Li5AlCl8 in Cmmm by HSE06 → computed least direct gap 6.83 eV, computed band gap with spin-orbit coupling 6.77 eV
Li3Mg5GeBi3 in R3m by HSE06 → computed least direct gap 1.12 eV, computed band gap with spin-orbit coupling 0.44 eV, computed least direct gap with spin-orbit coupling 0.56 eV
Na2Mg2P3O9N in P213 by HSE06 → computed least direct gap 7.08 eV, computed band gap with spin-orbit coupling 7.08 eV
AuAsF6 in C2/c by HSE06 → computed least direct gap 3.52 eV, computed band gap with spin-orbit coupling 3.13 eV, computed least direct gap with spin-orbit coupling 3.25 eV
Li2CdGeBr6 in R3 by HSE06 → computed least direct gap 3.65 eV, computed band gap with spin-orbit coupling 3.36 eV
Ag2GeSiSe4 in Pmn2_1 by HSE06 → computed least direct gap 2.21 eV, computed band gap with spin-orbit coupling 1.90 eV
KNa2YCl6 (potassium sodium yttrium chloride) in R3 by r2SCAN+rVV10 → computed least direct gap 5.88 eV
C11H7Cl2NS in P2_1 by HSE06 → computed least direct gap 4.40 eV, computed band gap with spin-orbit coupling 4.28 eV